{"formula": "Ga₂SeS₂", "sg": "Imm2, orthorhombic", "case": "p-type transport", "xc": "r2SCAN + spin-orbit coupling", "remark": "The undoped crystal's own electrons and holes change the coefficient by 10 μV/K or more up to 10¹⁸ per cm³ at 900 K, and the second set's often at heavier doping and lower temperature too. Those values hang on the gap, and on giving electrons and holes the same relaxation time. r2SCAN usually makes a gap too narrow. HSE06 gives these bands a gap of 1.66 eV", "thermopower S with 1e+18 carriers/cm³ at 600 K [μV K⁻¹]": 652, "thermopower S with 1e+19 carriers/cm³ at 600 K [μV K⁻¹]": 454, "thermopower S with 1e+20 carriers/cm³ at 600 K [μV K⁻¹]": 261, "thermopower S with 1e+21 carriers/cm³ at 600 K [μV K⁻¹]": 98}
{"formula": "Sr₂HfZrO₆", "sg": "Fm3̄m, cubic", "case": "electrons in the conduction band", "xc": "r2SCAN + spin-orbit coupling", "thermopower S with 1e+18 carriers/cm³ at 600 K [μV K⁻¹]": -605, "thermopower S with 1e+19 carriers/cm³ at 600 K [μV K⁻¹]": -408, "thermopower S with 1e+20 carriers/cm³ at 600 K [μV K⁻¹]": -222, "thermopower S with 1e+21 carriers/cm³ at 600 K [μV K⁻¹]": -88}
{"formula": "CsAg(NO₃)₂", "sg": "C2/m, monoclinic", "case": "electrons in the conduction band", "xc": "r2SCAN + spin-orbit coupling", "thermopower S with 1e+18 carriers/cm³ at 600 K [μV K⁻¹]": -770, "thermopower S with 1e+19 carriers/cm³ at 600 K [μV K⁻¹]": -571, "thermopower S with 1e+20 carriers/cm³ at 600 K [μV K⁻¹]": -373, "thermopower S with 1e+21 carriers/cm³ at 600 K [μV K⁻¹]": -176}
{"formula": "Sr4Bi6O19", "sg": "I23", "case": "electrons", "xc": "HSE06 + spin-orbit coupling", "thermopower S with 1e+18 carriers/cm³ at 600 K [μV K⁻¹]": -459, "thermopower S with 1e+19 carriers/cm³ at 600 K [μV K⁻¹]": -265, "thermopower S with 1e+20 carriers/cm³ at 600 K [μV K⁻¹]": -101}
{"formula": "CuS₂F", "sg": "C222₁, orthorhombic", "case": "p-type transport", "xc": "HSE06 + spin-orbit coupling", "thermopower S with 1e+18 carriers/cm³ at 600 K [μV K⁻¹]": -3, "thermopower S with 1e+19 carriers/cm³ at 600 K [μV K⁻¹]": -3, "thermopower S with 1e+20 carriers/cm³ at 600 K [μV K⁻¹]": -2, "thermopower S with 1e+21 carriers/cm³ at 600 K [μV K⁻¹]": 10}
{"formula": "Pb₂B₂O₅", "sg": "P1, triclinic", "case": "p-type transport", "xc": "HSE06 + spin-orbit coupling", "thermopower S with 1e+18 carriers/cm³ at 600 K [μV K⁻¹]": 717, "thermopower S with 1e+19 carriers/cm³ at 600 K [μV K⁻¹]": 519, "thermopower S with 1e+20 carriers/cm³ at 600 K [μV K⁻¹]": 320, "thermopower S with 1e+21 carriers/cm³ at 600 K [μV K⁻¹]": 118}
{"formula": "kesterite Cu₂ZnGeS₄", "case": "p-type transport", "xc": "r2SCAN + spin-orbit coupling", "remark": "The undoped crystal's own electrons and holes change the coefficient by 10 μV/K or more up to 10¹⁸ per cm³ at 900 K, and the second set's often at heavier doping and lower temperature too. Those values hang on the gap, and on giving electrons and holes the same relaxation time. r2SCAN usually makes a gap too narrow. HSE06 gives these bands a gap of 1.91 eV", "thermopower S with 1e+18 carriers/cm³ at 600 K [μV K⁻¹]": 696, "thermopower S with 1e+19 carriers/cm³ at 600 K [μV K⁻¹]": 499, "thermopower S with 1e+20 carriers/cm³ at 600 K [μV K⁻¹]": 307, "thermopower S with 1e+21 carriers/cm³ at 600 K [μV K⁻¹]": 141}
{"formula": "InAlN₂", "sg": "I4̄2d, tetragonal", "case": "electrons in the conduction band", "xc": "r2SCAN + spin-orbit coupling", "thermopower S with 1e+18 carriers/cm³ at 600 K [μV K⁻¹]": -382, "thermopower S with 1e+19 carriers/cm³ at 600 K [μV K⁻¹]": -195, "thermopower S with 1e+20 carriers/cm³ at 600 K [μV K⁻¹]": -64}
{"formula": "BaSn₃O₄", "sg": "P6̄2c, hexagonal", "case": "p-type transport", "xc": "r2SCAN + spin-orbit coupling", "thermopower S with 1e+18 carriers/cm³ at 600 K [μV K⁻¹]": 651, "thermopower S with 1e+19 carriers/cm³ at 600 K [μV K⁻¹]": 453, "thermopower S with 1e+20 carriers/cm³ at 600 K [μV K⁻¹]": 258, "thermopower S with 1e+21 carriers/cm³ at 600 K [μV K⁻¹]": 89}
{"formula": "BaSr₂AsN", "sg": "P4/mmm, tetragonal", "case": "electrons in the conduction band", "xc": "r2SCAN + spin-orbit coupling", "remark": "The undoped crystal's own electrons and holes change the coefficient by 10 μV/K or more up to 10¹⁸ per cm³ at 300 K, up to 10¹⁹ at 600 K and up to 10²⁰ at 900 K, and the second set's often at heavier doping and lower temperature too. Those values hang on the gap, and on giving electrons and holes the same relaxation time. r2SCAN usually makes a gap too narrow. HSE06 gives these bands a gap of 0.50 eV", "thermopower S with 1e+18 carriers/cm³ at 600 K [μV K⁻¹]": -62, "thermopower S with 1e+19 carriers/cm³ at 600 K [μV K⁻¹]": -124, "thermopower S with 1e+20 carriers/cm³ at 600 K [μV K⁻¹]": -124}
{"formula": "CsI", "sg": "Fm-3m", "case": "electrons", "xc": "r2SCAN + spin-orbit coupling", "thermopower S with 1e+18 carriers/cm³ at 600 K [μV K⁻¹]": -477, "thermopower S with 1e+19 carriers/cm³ at 600 K [μV K⁻¹]": -287, "thermopower S with 1e+20 carriers/cm³ at 600 K [μV K⁻¹]": -155, "thermopower S with 1e+21 carriers/cm³ at 600 K [μV K⁻¹]": -78}
{"formula": "MgGeSe₂", "sg": "P3̄m1, trigonal", "case": "p-type transport", "xc": "HSE06 + spin-orbit coupling", "thermopower S with 1e+18 carriers/cm³ at 600 K [μV K⁻¹]": 649, "thermopower S with 1e+19 carriers/cm³ at 600 K [μV K⁻¹]": 451, "thermopower S with 1e+20 carriers/cm³ at 600 K [μV K⁻¹]": 254, "thermopower S with 1e+21 carriers/cm³ at 600 K [μV K⁻¹]": 79}
{"formula": "antiperovskite Nd₃InC", "case": "p-type transport", "xc": "r2SCAN + spin-orbit coupling", "remark": "The undoped crystal's own electrons and holes change the coefficient by 10 μV/K or more up to 10²¹ per cm³ at 300 K, up to 10²¹ at 600 K and up to 10²¹ at 900 K, and the second set's often at heavier doping and lower temperature too. Those values hang on the overlap, and on giving electrons and holes the same relaxation time. r2SCAN can close a real gap. In the DFT code and without spin-orbit coupling, HSE06 gives these bands no gap", "thermopower S with 1e+18 carriers/cm³ at 600 K [μV K⁻¹]": 25, "thermopower S with 1e+19 carriers/cm³ at 600 K [μV K⁻¹]": 26, "thermopower S with 1e+20 carriers/cm³ at 600 K [μV K⁻¹]": 31, "thermopower S with 1e+21 carriers/cm³ at 600 K [μV K⁻¹]": 65}
{"formula": "Na5P3O10", "sg": "C2/c", "case": "holes", "xc": "r2SCAN + spin-orbit coupling", "remark": "The holes are so heavy that they may hop rather than move in bands, which the calculation assumes", "thermopower S with 1e+18 carriers/cm³ at 600 K [μV K⁻¹]": 842, "thermopower S with 1e+19 carriers/cm³ at 600 K [μV K⁻¹]": 644, "thermopower S with 1e+20 carriers/cm³ at 600 K [μV K⁻¹]": 445, "thermopower S with 1e+21 carriers/cm³ at 600 K [μV K⁻¹]": 244}
{"formula": "cubic ZnO₂", "case": "p-type transport", "xc": "HSE06 + spin-orbit coupling", "thermopower S with 1e+18 carriers/cm³ at 600 K [μV K⁻¹]": 722, "thermopower S with 1e+19 carriers/cm³ at 600 K [μV K⁻¹]": 524, "thermopower S with 1e+20 carriers/cm³ at 600 K [μV K⁻¹]": 328, "thermopower S with 1e+21 carriers/cm³ at 600 K [μV K⁻¹]": 151}
{"formula": "spinel MgGa₂O₄", "case": "electrons in the conduction band", "xc": "HSE06 + spin-orbit coupling", "thermopower S with 1e+18 carriers/cm³ at 600 K [μV K⁻¹]": -433, "thermopower S with 1e+19 carriers/cm³ at 600 K [μV K⁻¹]": -240, "thermopower S with 1e+20 carriers/cm³ at 600 K [μV K⁻¹]": -84}
{"formula": "Cs2TeOF4", "sg": "Cmcm", "case": "electrons", "xc": "r2SCAN + spin-orbit coupling", "thermopower S with 1e+18 carriers/cm³ at 600 K [μV K⁻¹]": -758, "thermopower S with 1e+19 carriers/cm³ at 600 K [μV K⁻¹]": -560, "thermopower S with 1e+20 carriers/cm³ at 600 K [μV K⁻¹]": -362, "thermopower S with 1e+21 carriers/cm³ at 600 K [μV K⁻¹]": -165}
{"formula": "HgTe", "sg": "F-43m", "case": "electrons", "xc": "r2SCAN + spin-orbit coupling", "remark": "The undoped crystal's own electrons and holes change the coefficient by 10 μV/K or more up to 10¹⁸ per cm³ at 300 K, up to 10¹⁹ at 600 K and up to 10¹⁹ at 900 K, and the second set's often at heavier doping and lower temperature too. Those values hang on the gap, and on giving electrons and holes the same relaxation time. r2SCAN can close a real gap. HSE06 gives these bands no gap", "thermopower S with 1e+18 carriers/cm³ at 600 K [μV K⁻¹]": -48, "thermopower S with 1e+19 carriers/cm³ at 600 K [μV K⁻¹]": -89, "thermopower S with 1e+20 carriers/cm³ at 600 K [μV K⁻¹]": -54}
{"formula": "BaCuScTe₃", "sg": "Cmcm, orthorhombic", "case": "electrons in the conduction band", "xc": "r2SCAN + spin-orbit coupling", "remark": "The undoped crystal's own electrons and holes change the coefficient by 10 μV/K or more up to 10¹⁸ per cm³ at 300 K, up to 10¹⁹ at 600 K and up to 10²⁰ at 900 K, and the second set's often at heavier doping and lower temperature too. Those values, of which some even have their sign reversed, hang on the gap, and on giving electrons and holes the same relaxation time. r2SCAN usually makes a gap too narrow. HSE06 gives these bands a gap of 0.60 eV", "thermopower S with 1e+18 carriers/cm³ at 600 K [μV K⁻¹]": -11, "thermopower S with 1e+19 carriers/cm³ at 600 K [μV K⁻¹]": -275, "thermopower S with 1e+20 carriers/cm³ at 600 K [μV K⁻¹]": -162, "thermopower S with 1e+21 carriers/cm³ at 600 K [μV K⁻¹]": -56}
{"formula": "Y₂Ti₂O₇", "sg": "C2/m, monoclinic", "case": "electrons in the conduction band", "xc": "HSE06 + spin-orbit coupling", "remark": "The electrons are so heavy that they may hop rather than move in bands, which the calculation assumes", "thermopower S with 1e+18 carriers/cm³ at 600 K [μV K⁻¹]": -862, "thermopower S with 1e+19 carriers/cm³ at 600 K [μV K⁻¹]": -663, "thermopower S with 1e+20 carriers/cm³ at 600 K [μV K⁻¹]": -465, "thermopower S with 1e+21 carriers/cm³ at 600 K [μV K⁻¹]": -266}
{"formula": "Al₂Te₅", "sg": "I4/m, tetragonal", "case": "p-type transport", "xc": "HSE06 + spin-orbit coupling", "thermopower S with 1e+18 carriers/cm³ at 600 K [μV K⁻¹]": 706, "thermopower S with 1e+19 carriers/cm³ at 600 K [μV K⁻¹]": 507, "thermopower S with 1e+20 carriers/cm³ at 600 K [μV K⁻¹]": 310, "thermopower S with 1e+21 carriers/cm³ at 600 K [μV K⁻¹]": 119}
{"formula": "AgHgPS4", "sg": "Pc", "case": "holes", "xc": "r2SCAN + spin-orbit coupling", "thermopower S with 1e+18 carriers/cm³ at 600 K [μV K⁻¹]": 626, "thermopower S with 1e+19 carriers/cm³ at 600 K [μV K⁻¹]": 429, "thermopower S with 1e+20 carriers/cm³ at 600 K [μV K⁻¹]": 242, "thermopower S with 1e+21 carriers/cm³ at 600 K [μV K⁻¹]": 100}
{"formula": "Pt₂GeO₆", "sg": "C2/m, monoclinic", "case": "electrons in the conduction band", "xc": "r2SCAN + spin-orbit coupling", "thermopower S with 1e+18 carriers/cm³ at 600 K [μV K⁻¹]": -610, "thermopower S with 1e+19 carriers/cm³ at 600 K [μV K⁻¹]": -413, "thermopower S with 1e+20 carriers/cm³ at 600 K [μV K⁻¹]": -227, "thermopower S with 1e+21 carriers/cm³ at 600 K [μV K⁻¹]": -108}
{"formula": "WMo₂Te₆", "sg": "P3m1, trigonal", "case": "electrons in the conduction band", "xc": "r2SCAN + spin-orbit coupling", "remark": "The undoped crystal's own electrons and holes change the coefficient by 10 μV/K or more up to 10¹⁸ per cm³ at 600 K and up to 10¹⁹ at 900 K, and the second set's often at heavier doping and lower temperature too. Those values hang on the gap, and on giving electrons and holes the same relaxation time. r2SCAN usually makes a gap too narrow. HSE06 gives these bands a gap of 0.87 eV", "thermopower S with 1e+18 carriers/cm³ at 600 K [μV K⁻¹]": -657, "thermopower S with 1e+19 carriers/cm³ at 600 K [μV K⁻¹]": -498, "thermopower S with 1e+20 carriers/cm³ at 600 K [μV K⁻¹]": -303, "thermopower S with 1e+21 carriers/cm³ at 600 K [μV K⁻¹]": -123}